- rhombohedral SnGe9 [R3m, no. 160]: PBEsol cell volume per atom 24.0 Å³/atom